DFT results

Compound  Space group  System  Functional  Average volume per atom [A^3/atom]
Cu<sub>4</sub>HfZrSe<sub>6</sub>  Pm  -1.6% strain applied along the [010] axis  PET-OMAD-S+D3(BJ) (machine-learned potential)  19.2
rhombohedral perovskite BiAlO<sub>3</sub>  -  -0.5% equibiaxial strain in (11-20)  HSE  11.0